First-principles data

| crystal | symmetry | case | method | remark | result |
|---|---|---|---|---|---|
| TaNb2VC2 | P3m1 | (11-20) surface, 9.2 Å film | HISS+SOC | doubtful: it includes the strain energy of another functional's geometry | surface energy per unit area 3.57 J/m2 |
| Ag4 Ca5 Zn1 | P4/mmm | - | MACE-MPA-0 (machine-learned potential) | - | heat of formation -0.32 eV per atom |
| F14 In6 Se1 Te1 | Cm | - | rev-vdW-DF2 | doubtful | mh* (harmonic average over directions) 2.998 m_0 |
| Hf3 Se6 Sn1 Te2 | - | As_Te center (next to 3 Hf) in a sheet, 1/6 substitution | hybrid DFT (HSE06) | doubtful | work function Φ 5.95 eV |
| S1 Te1 Ti1 | P2/m | I_Te center, 1/8 substitution | optPBE-vdW | - | mean density of states in a window of roughly ±0.4 eV centred on EF 0.482 states/eV per atom |
| Ni1 Pt2 Ta1 | Pmmn | (100) slab, thickness t = 8.8 Å | BLYP | - | computed energy band gap 0.00 eV |
| Nb1 O4 Sc1 | C2/c | (010) slab, thickness t = 10.5 Å | HISS | doubtful: the cells may differ in a second way, such as a distortion that only some of them made, so their differences needn't come from the stated change | ionization energy 8.25 eV |
| Pt2Pd7 | P-62m | (10-10) surface, 13.1 Å film | r2SCAN+SOC | - | work function Φ 5.41 eV |
| Co1 Cr1 Hf1 | Amm2 | Fe_Co center (next to 2 Co, 4 Cr and 6 Hf), 1/12 substitution | HSE12s | doubtful: it relaxed to a cell whose proportions differ from the given one's by over 8% | mean density of states in a window of roughly ±0.4 eV centred on EF 0.550 states/eV per atom |
| F1 O4 Rb3 | I4/mmm | (110) slab, thickness t = 11.4 Å | DFT-LDA | - | work function Φ 3.88 eV |
| Bi1 La1 O3 | R3̄ | (101̄1) slab, thickness t = 10.2 Å | vdW-DF-cx | - | computed energy band gap 2.31 eV |
| Cr1 In1 Pt6 | P4/mmm | Nb_Cr center, 1/4 substitution | DFT (r2SCAN) | - | lattice constant a 3.969 Å; unit-cell edge length c 7.933 Å; doped-site bond distance d_avg, averaged over the 12 nearest neighbours 2.765 Å; relative change in mean atomic volume 0.809 % |